With PBE0-D3(BJ)//ωB97X-D3(BJ), we obtain for the gas-phase ion-pair formation e⁻ + Ni(EtCp) → Ni⁺ + EtCp⁻ + e⁻ (remark: not checked against measurements) a thermochemical threshold at 0 K of 8.78 eV.
Calculations on the gas-phase dissociative electron attachment e⁻ + GeH2MeCl → GeH2Me⁻ + Cl with CCSD(T)//ωB97X-D3(BJ) (remark: not checked against measurements) yield a thermochemical threshold at 0 K of 2.83 eV.